Calculated properties

rock-salt RbI (space group Fm-3m); GLLB-SC; harmonic mean of the directional hole effective masses: 1.411 m_0
24R-SiC, +3% equibiaxial strain in (0001), other strain components zero; GFN1-xTB (tight binding); harmonic mean of the directional hole effective masses: 0.759 m_0; strain energy per atom: 31.07 meV per atom; mean biaxial stress (tension positive): 13.78 GPa; vs experiment: unstrained SiC (4H, P63mc): hole mass = 1 m_e (density-of-states)